Calculated properties

HSE06 (partly with r2SCAN force constants) + T-matrix and Boltzmann transport gives the point defect Sb_Al in sapphire (alumina) (charge -2, Sb relaxed off the site, no free-carrier scattering, 1e20 defects/cm³) (remark: the same calculation in r2SCAN missed its lab check on dopants that give free carriers; the defect's scattering is probably a little low; may not be converged in the phonon mesh; the change in the bonds probably reaches beyond the atoms calculated) a phonon thermal conductivity normal to the c-axis at room temperature of 22.3 W/m-K and a phonon thermal conductivity parallel to the c-axis at room temperature of 23.0 W/m-K.

PBEsol (partly with r2SCAN force constants) + T-matrix and Boltzmann transport predicts that the point defect Au_Ga in wurtzite gallium nitride (charge +1, 3 unpaired electrons, no free-carrier scattering, 1e20 defects/cm³) (remark: the same calculation in r2SCAN missed its lab check on dopants that give free carriers; leaves out scattering by the defect's spin or reorientation; from a small supercell, whose images affect the defect strongly) has an average phonon-defect scattering rate at 1 THz due to the mass difference only of 0.19 ns⁻¹, an average phonon-defect scattering rate at 1.5 THz due to the mass difference only of 1.2 ns⁻¹, an average phonon-defect scattering rate at 2 THz due to the mass difference only of 5.9 ns⁻¹, an average phonon-defect scattering rate at 3 THz due to the mass difference only of 130 ns⁻¹, an average phonon-defect scattering rate at 4 THz due to the mass difference only of 59 ns⁻¹ and an average phonon-defect scattering rate at 6 THz due to the mass difference only of 32 ns⁻¹.

B2GP-PLYP-D3(BJ)//ωB97X-D3(BJ) predicts that gaseous Ru(C6H6)(chd) (name: (benzene)(1,3-cyclohexadiene)ruthenium) (remark: not checked against measurements; more diffuse functions might bind the anion more; the ion is at best metastable) has an adiabatic electron affinity EA_ad of -0.76 eV and a vertical electron detachment energy of the anion of 0.04 eV.

harmonic transition-state theory on rev-vdW-DF2 predicts that the reaction cyclo[C(CH(CH3)2)CHCHC(CH2)CHCH]* + O* → cyclo[C(C(CH3)2)CHCHC(CH2)CHCH]* + OH* on Ru(0001) (remark: this method missed its lab check on barriers) has a lg(k_f/s⁻¹) at 200 °C, site-normalised, unit coverages of -3.2, a lg(k_f/s⁻¹) at 300 °C, site-normalised, unit coverages of -0.3, a lg(k_f/s⁻¹) at 400 °C, site-normalised, unit coverages of 1.7 and a 300 °C reverse rate constant per site at unit coverages, log10(k/s⁻¹) of 3.4.

HSE06 on r2SCAN geometries predicts that an In atom (bonded to 6 O; 3.88 Å from the defect) at an O vacancy holding one H (charge +1; as H on metal; the missing O was bonded to 1 Ga and 3 Zn; nearest metals Ga at 1.7 Å, Zn at 2.1 Å, Zn at 2.1 Å, Zn at 2.3 Å and Ga at 3.0 Å) in amorphous phase of In-Ga-Zn-O with 1:3:2 cation stoichiometry (remark: such values missed their lab check, which had only other elements; a learned potential made the glass) has a ¹¹⁵In C_Q of 296 MHz.

r2SCAN+rVV10 gives one K atom on suspended single-layer 1H-MoS2 with a vacancy cluster of one Mo plus its six nearest-neighbour S atoms (where it lands, in a periodic sheet of 74 atoms) a highest occupied level relative to vacuum on the atom side of -5.33 eV and a LUMO energy relative to the vacuum level on the atom's side of -4.97 eV.

PBE0-D3(BJ)//ωB97X-D3(BJ) gives the gas-phase dissociative ionization e⁻ + ZnCl2(thf) → ZnCl(thf) + Cl⁺ + 2 e⁻ (thf: tetrahydrofuran) (remark: not checked against measurements) a thermochemical reaction threshold ΔE(0 K) of 17.56 eV.

DD-PBE0 predicts that incorporated water (one molecule, as H2O or two hydroxyls) in low-density InGaZnO4 glass (ρ = 5.53 g·cm⁻³) (at a site beside a void where it rests at charge 0 as two hydroxyls, with O bonded to Zn at 1.96 Å, In at 2.22 Å, and O bonded to In at 2.23 Å, In at 2.23 Å, In at 2.57 Å) (remark: a learned potential made the glass; not checked against measurements, and a related check on crystals missed; one site in one model; includes a lasting rearrangement of the glass) has a reaction energy for dissociation of the molecule into two hydroxyls of -0.50 eV.

ωB97M-V with measured sublimation enthalpies gives the reaction Rh(CH2CHCH2)(CO)2(g) + 3 O3(g) → Rh(s) + 5/6 CH3CHCH2(g) + 5/2 CO2(g) + 3 O2(g) (remark: this method missed its lab check) an enthalpy change of the reaction at 298 K of -13.94 eV.

transition-state theory on rev-vdW-DF2//r2SCAN+rVV10 gives tetrakis(ethylmethylamido)hafnium adsorbed on a full inhibitor layer of acetic acid (bound by AcOH → C2H3O2* + ½ H2; 6.7 per nm²) on clean Cu(111) (1.48 nm² cell, gas at 10 Pa) (remark: not checked against measurements; with estimated vibrations) a base-10 logarithm of the equilibrium fractional coverage of the intact adsorbate at 250 °C, without reactions of -12.7.

transition-state theory on rev-vdW-DF2//r2SCAN+rVV10 gives the reaction Zr(NMe2)4 → Zr(NMe2)3* + NMe2* (Zr(NMe2)4 = tetrakis(dimethylamido)zirconium) on bare Mo(110) (1.12 nm² cell, gas at 10 Pa) (remark: this method missed its lab check on sticking probabilities; a higher saddle may lie on the way; crowded by its periodic images) a log10 of the rate constant from the adsorbed state in s⁻¹ at 250 °C of 8.8.

r2SCAN predicts that the V_O-N_O complex in A-lanthanum oxide (charge -1, on the O site with 6 La at 2.73 Å and the O site with 4 La at 2.37 to 2.45 Å) (remark: leaves out electrons in basins with no nucleus) has an average partial charge from Bader analysis of 2 oxygen atoms 3.6 Å away from the defect center of -1.37 e, a Bader partial charge q on one lanthanum atom lying 3.7 Å from the defect center of 2.01 e, an average partial charge from Bader analysis of 2 oxygen atoms 3.8 Å away from the defect center of -1.38 e, an average partial charge from Bader analysis of 2 lanthanum atoms 4.0 Å away from the defect center of 1.92 e and a Bader partial charge q on one oxygen atom lying 4.5 Å from the defect center of -1.37 e.

HSE06-D3(BJ)//r2SCAN+rVV10 predicts that the reaction O-H* + MoCl5 → O-MoCl4* + HCl at a full inhibitor layer of butanoic acid (bound by nPrCOOH + OH* → C4H7O2* + H2O; 3.4 per nm²), less one molecule per cell, on amorphous SiO2 with 4.1 OH per nm² (1.45 nm² cell) (remark: not checked against measurements; an unconfirmed saddle; one patch of a glass that a learned potential made; the slab has a lower form) has a transition-state energy relative to the separated reactants of -0.22 eV, an E_a from the adsorbed state of 0.98 eV and an E_TS(inhibited) − E_TS(uninhibited), each at its best site of 0.29 eV.

r2SCAN gives the 10 O atoms (those within 4 Å of the defect) at an O vacancy (charge 0; the missing O was bonded to 3 In; nearest metals In at 1.8 Å, In at 2.3 Å, In at 2.3 Å, In at 3.1 Å and In at 3.6 Å) in amorphous phase of In-Ga-Zn-O with 10:1:1 cation stoichiometry (remark: not checked against measurements; a learned potential made the glass; it may ionize in a larger cell) a mean O 1s binding energy shift in the initial-state approximation, relative to the same atoms without the defect of 0.01 eV.

HSE06 predicts that interstitial O in amorphous In-Ga-Zn oxide (In:Ga:Zn = 1:4:1) (at a site where it rests at charge 0 as a peroxide ion, with O bonded to Ga at 1.91 Å, Zn at 1.94 Å, and O bonded to Ga at 1.86 Å, In at 2.26 Å) (remark: a learned potential made the glass; not checked against measurements, and a related check on crystals missed; a single hole may be bound too weakly; one site in one model; includes a lasting rearrangement of the glass) has a (0/-) thermodynamic transition level below the conduction band edge of 0.73 eV and a (0/-) thermodynamic transition level above the valence band edge of 2.25 eV.

optB88-vdW on rev-vdW-DF2 geometries gives an ordered monolayer of the thiol C10H5F17S (R-SH → RS* + H*, R = 1H,1H,2H,2H-perfluorodecyl, H* on a surface anion) on bare Cu2O(111) (3.23 molecules per nm², 1 per cell) (remark: this kind of calculation missed its lab check; such changes were mostly too negative; a non-stoichiometric surface may be more stable; includes a rearrangement of the surface) a surface-dipole contribution to the work function change on coating (vacuum-level step, no band bending) of -0.55 eV.

HSE06 on r2SCAN geometries gives an O atom (bonded to 4 In; 3.51 Å from the defect) at interstitial H (charge -1; as a hydroxyl; nearest metals In at 2.7 Å, In at 2.9 Å, In at 2.9 Å, In at 3.0 Å and In at 3.2 Å) in amorphous In2O3 (remark: such values missed their lab check; a learned potential made the glass; the structure isn't a minimum in HSE06; it may ionize in a larger cell; metals trap two of the electrons, and in HSE06 such forms are almost never as stable as charge +1; includes a lasting rearrangement of the glass) a ¹⁷O quadrupolar coupling constant C_Q of 1.37 MHz.

HSE06 on r2SCAN geometries predicts that an H atom (neighbours Zn at 1.79 Å (which has 4 O), In at 1.83 Å (5 O); nearest O at 2.50 and 2.64 Å) at interstitial H (charge -1; as H on metal; nearest metals Zn at 1.8 Å, In at 1.8 Å, Zn at 3.0 Å, Ga at 3.0 Å and In at 3.0 Å) in amorphous In-Ga-Zn oxide (In:Ga:Zn = 2:1:2) (remark: such values missed their lab check, which had only other elements; a learned potential made the glass; usually not the lowest form at this charge; includes a lasting rearrangement of the glass) has a ²H NMR quadrupolar coupling parameter C_Q of 0.075 MHz and a quadrupole asymmetry parameter η of 0.07.

rev-vdW-DF2 predicts that the elementary step CHC* → C2* + H* at the Al/Co-terminated (110) surface of CoAl has a d_TS(C-H), breaking bond of 1.62 angstrom, a TS imaginary mode frequency with a frozen slab (absolute value) of 821 cm^-1, a Bader charge on the adsorbate in the transition state (net) of -1.61 e and a ZPE correction to E_a,fwd of -0.14 eV.

CCSD(T)//ωB97X-D3(BJ) predicts that the gas-phase dissociative ionization e⁻ + GeH2(NMe3) → GeH(NMe3)⁺ + H + 2 e⁻ (remark: not checked against measurements) has a thermochemical reaction threshold ΔE(0 K) of 9.01 eV.

ωB97M-V//ωB97X-D3(BJ) predicts that gaseous SiF2I (name: difluoroiodosilyl radical) has a cation energy change on optimisation from the neutral molecule's geometry of -1.20 eV and a ΔE_relax (anion, neutral geometry → anion geometry) of -0.95 eV.

r2SCAN predicts that the tetragonal P42/nmc phase of ZrO2 with Sn on 3.12% of the cation sublattice and charge-uncompensated vacancies on 1.56% of the O sublattice (stress-free, one quasi-random Zr31SnO63 cell) (remark: the same calculation in r2SCAN+rVV10 missed its lab check) has an energy above the polar orthorhombic phase (Pca2_1) of 21.6 meV per formula unit.

optB88-vdW//rev-vdW-DF2 predicts that the elementary step AlHF* → AlH* + F* at the Al/Ir-terminated (110) surface of IrAl (remark: this method puts whole depositions too far uphill; a bond is so stretched that an adsorbate may be little more than its pieces) has a ΔE_rxn (species adsorbed separately) of 1.42 eV.

HISS predicts that missing O atom near the interface of an Al2O3 film on GaN(0001) (0.8 Å into the amorphous Al2O3 from interface 1, the Ga face, (0001), of GaN against Al2O3, at a site bonded to 2 Al + 1 Ga, Fermi level at the VBM of GaN, against O2 molecules) (remark: one site in one model; a lower structure may be missing; not checked against measurements) has a formation energy, charge state +2 of 0.67 eV.